First-principles data

Task: estimate the r²SCAN result for the (10-1) surface of Li3V6O16 in Pm.
Answer: surface energy 0.5 J/m²

Task: estimate the r²SCAN result for the (0001) facet of D019 Ni3Sn (no spin).
Answer: surface energy 1.6 J/m²